First-principles data

compound; symmetry; functional; calculated electronic band gap [eV]; experiment
η-Hf3N2; R-3m, rhombohedral; r²SCAN+rVV10; 0.0; -
corundum-type In2O3; R-3c; G0W0 with spin-orbit coupling; 3.0; optical gap 3.7 eV (corundum (α))